According to rev-vdW-DF2//r2SCAN+rVV10, the reaction O-[C5H15N2Si]* + MoCl5 → O-MoCl4* + [C5H15N2Si]Cl at a full inhibitor layer of tris(dimethylamino)(methyl)silane (bound by SiMe(NMe2)3 + H* → SiC5H15N2* + C2H7N; 1.4 per nm²) on amorphous SiO2 with 4.1 OH per nm² (1.45 nm² cell) (remark: not checked against measurements; one patch of a glass that a learned potential made; the slab has a lower form) has a transition-state energy (relative to the separated reactants) of 1.31 eV, a reaction energy (from the separated reactants to the adsorbed products) of 0.12 eV and a reaction energy (from the separated reactants to the separated products) of 0.32 eV.